Computed values

1. Ni2W in #191: EAM (force field) elastic constant C44 41.37 GPa, Poisson's ratio (Hill average) 0.334, longitudinal speed of sound in a polycrystal 4.507 km/s, transverse speed of sound in a polycrystal 2.251 km/s, elastic Debye temperature 319.9 K
2. Cu3Sc2Zn in #164: PET-OMat-S (machine-learned potential) elastic constant C44 19.43 GPa, Poisson's ratio (Hill average) 0.382, longitudinal speed of sound in a polycrystal 4.533 km/s, transverse speed of sound in a polycrystal 1.984 km/s, elastic Debye temperature 266.2 K
3. InPdTiZn in #216: GGA-PBEsol elastic constant C44 72.21 GPa, Drude plasma energy (mean over directions) 4.101 eV, resistivity times mean free path, ρλ (mean over directions) 13.46 10⁻¹⁶ Ω m², Poisson's ratio (Hill average) 0.402
4. CoIr5 in #123: PET-OMat-S (machine-learned potential) elastic constant C44 231.7 GPa, highest zone-centre vibration of the computed cell 240.3 cm⁻¹, Poisson's ratio (Hill average) 0.232, longitudinal speed of sound in a polycrystal 5.260 km/s, transverse speed of sound in a polycrystal 3.108 km/s, elastic Debye temperature 426.1 K
5. In4NP2As in P3m1: HSE06 elastic constant C44 28.58 GPa, Poisson's ratio (Hill average) 0.311, Vickers hardness (empirical estimate) 4.788 GPa, longitudinal speed of sound in a polycrystal 4.643 km/s, transverse speed of sound in a polycrystal 2.432 km/s, elastic Debye temperature 282.2 K
6. Ba2Cl2MgS2 in #139: PET-OMat-S+D3(BJ) (machine-learned potential) elastic constant C44 11.21 GPa, Poisson's ratio (Hill average) 0.297, longitudinal speed of sound in a polycrystal 4.201 km/s, transverse speed of sound in a polycrystal 2.257 km/s, elastic Debye temperature 248.8 K
7. Mg5ZnTe3Se3 in R3: PET-OMat-S+D3(BJ) (machine-learned potential) elastic constant C44 11.87 GPa, highest zone-centre vibration of the computed cell 298.6 cm⁻¹, Poisson's ratio (Hill average) 0.359, longitudinal speed of sound in a polycrystal 3.955 km/s, transverse speed of sound in a polycrystal 1.856 km/s, elastic Debye temperature 203.4 K
8. GaHf2P in #194: MACE-MPA-0 (machine-learned potential) elastic constant C44 101.6 GPa, Poisson's ratio (Hill average) 0.265, longitudinal speed of sound in a polycrystal 4.513 km/s, transverse speed of sound in a polycrystal 2.553 km/s, elastic Debye temperature 315.6 K
9. Cd3S2Te4Zn3 in #156: GGA-PBEsol elastic constant C44 14.64 GPa, Poisson's ratio (Hill average) 0.344, longitudinal speed of sound in a polycrystal 3.623 km/s, transverse speed of sound in a polycrystal 1.766 km/s, elastic Debye temperature 194.9 K
10. P2TaV3 in #107: PET-OMat-S (machine-learned potential) elastic constant C44 97.34 GPa, Poisson's ratio (Hill average) 0.338
11. AgRhSe2 in #160: GGA-PBEsol elastic constant C44 -13.29 GPa
12. HgLaMg2P3 in #194: GGA-PBEsol elastic constant C44 20.45 GPa, Poisson's ratio (Hill average) 0.299, longitudinal speed of sound in a polycrystal 4.622 km/s, transverse speed of sound in a polycrystal 2.476 km/s, elastic Debye temperature 287.4 K
13. Al4As2NP in #156: GFN1-xTB (tight binding) elastic constant C44 20.22 GPa, Poisson's ratio (Hill average) 0.334, Vickers hardness (empirical estimate) 4.083 GPa, longitudinal speed of sound in a polycrystal 5.764 km/s, transverse speed of sound in a polycrystal 2.880 km/s, elastic Debye temperature 358.8 K
14. Ag2BaSn3 in #191: PET-OMat-S (machine-learned potential) elastic constant C44 13.33 GPa, Poisson's ratio (Hill average) 0.311, longitudinal speed of sound in a polycrystal 3.203 km/s, transverse speed of sound in a polycrystal 1.677 km/s, elastic Debye temperature 184.4 K
15. In2Ga3Sb5 in I-4m2: PET-MAD-S 1.6+D3(BJ) (machine-learned potential) elastic constant C44 32.09 GPa, Poisson's ratio (Hill average) 0.278, Vickers hardness (empirical estimate) 3.682 GPa, longitudinal speed of sound in a polycrystal 3.747 km/s, transverse speed of sound in a polycrystal 2.077 km/s, elastic Debye temperature 219.8 K
16. CdMg2S5Zn2 in #160: PET-OMat-S (machine-learned potential) elastic constant C44 18.22 GPa, Poisson's ratio (Hill average) 0.333, longitudinal speed of sound in a polycrystal 5.134 km/s, transverse speed of sound in a polycrystal 2.571 km/s, elastic Debye temperature 304.2 K
17. Hg4Se5Zn in #160: PET-OMat-S (machine-learned potential) elastic constant C44 14.05 GPa, Poisson's ratio (Hill average) 0.338, longitudinal speed of sound in a polycrystal 2.987 km/s, transverse speed of sound in a polycrystal 1.477 km/s, elastic Debye temperature 160.0 K
18. CLu2N2O2 in #194: SevenNet-l3i5 (machine-learned potential) elastic constant C44 20.22 GPa, Poisson's ratio (Hill average) 0.375
19. S8Sn3Ti in #166: PET-MAD-S 1.6 (machine-learned potential) elastic constant C44 26.61 GPa, Poisson's ratio (Hill average) 0.249, longitudinal speed of sound in a polycrystal 4.602 km/s, transverse speed of sound in a polycrystal 2.659 km/s, elastic Debye temperature 309.6 K
20. HgInPTe in #160: PET-MAD-S 1.6 (machine-learned potential) elastic constant C44 18.26 GPa, Poisson's ratio (Hill average) 0.320, longitudinal speed of sound in a polycrystal 3.512 km/s, transverse speed of sound in a polycrystal 1.809 km/s, elastic Debye temperature 194.2 K
21. Ag2Pt3Sr in #191: SevenNet-0 (machine-learned potential) elastic constant C44 33.19 GPa, Poisson's ratio (Hill average) 0.343, longitudinal speed of sound in a polycrystal 3.884 km/s, transverse speed of sound in a polycrystal 1.897 km/s, elastic Debye temperature 234.5 K
22. Hg3S2Te in R3m: PET-OMAD-S (machine-learned potential) elastic constant C44 9.71 GPa, Poisson's ratio (Hill average) 0.389, longitudinal speed of sound in a polycrystal 2.890 km/s, transverse speed of sound in a polycrystal 1.232 km/s, elastic Debye temperature 136.2 K
23. Pt3S2Sn2 in #166: PET-OMat-S (machine-learned potential) (remark: doubtful: the cell is unstable against strain in DFT) elastic constant C44 34.65 GPa, Poisson's ratio (Hill average) 0.416
24. NiRh4 in #87: MACE-MPA-0 (machine-learned potential) elastic constant C44 154.3 GPa, Poisson's ratio (Hill average) 0.300, longitudinal speed of sound in a polycrystal 6.128 km/s, transverse speed of sound in a polycrystal 3.272 km/s, elastic Debye temperature 455.4 K
25. CoGaSn in #216: r²SCAN elastic constant C44 44.27 GPa, Poisson's ratio (Hill average) 0.334, longitudinal speed of sound in a polycrystal 4.717 km/s, transverse speed of sound in a polycrystal 2.356 km/s, elastic Debye temperature 306.5 K
26. CaRhSn3 in #107: PET-OMAD-S (machine-learned potential) elastic constant C44 4.54 GPa, Poisson's ratio (Hill average) 0.448, longitudinal speed of sound in a polycrystal 3.401 km/s, transverse speed of sound in a polycrystal 1.045 km/s, elastic Debye temperature 122.2 K
27. Cd2O5Sc2 in #160: MACE-MPA-0 (machine-learned potential) elastic constant C44 18.57 GPa, Poisson's ratio (Hill average) 0.391, longitudinal speed of sound in a polycrystal 5.663 km/s, transverse speed of sound in a polycrystal 2.400 km/s, elastic Debye temperature 332.7 K
28. Al3In2Sb5 in #166: MACE-MPA-0 (machine-learned potential) elastic constant C44 31.56 GPa, Poisson's ratio (Hill average) 0.312, longitudinal speed of sound in a polycrystal 3.521 km/s, transverse speed of sound in a polycrystal 1.841 km/s, elastic Debye temperature 207.4 K
29. Co4ZnZr3 in #166: MACE-MPA-0 (machine-learned potential) elastic constant C44 43.14 GPa, Poisson's ratio (Hill average) 0.345, longitudinal speed of sound in a polycrystal 5.136 km/s, transverse speed of sound in a polycrystal 2.500 km/s, elastic Debye temperature 339.0 K
30. InAl5P4As2 in P3m1: PET-MAD-S 1.6 (machine-learned potential) elastic constant C44 35.83 GPa, Poisson's ratio (Hill average) 0.263, Vickers hardness (empirical estimate) 6.164 GPa, longitudinal speed of sound in a polycrystal 6.230 km/s, transverse speed of sound in a polycrystal 3.531 km/s, elastic Debye temperature 416.4 K
31. MoP4Ta2W in #156: PET-OMAD-S (machine-learned potential) elastic constant C44 201.2 GPa, Poisson's ratio (Hill average) 0.268, longitudinal speed of sound in a polycrystal 5.827 km/s, transverse speed of sound in a polycrystal 3.282 km/s, elastic Debye temperature 443.1 K
32. CuGa2Pd2Sc in #164: PET-OMat-S (machine-learned potential) elastic constant C44 16.11 GPa, Poisson's ratio (Hill average) 0.406, longitudinal speed of sound in a polycrystal 4.213 km/s, transverse speed of sound in a polycrystal 1.676 km/s, elastic Debye temperature 224.7 K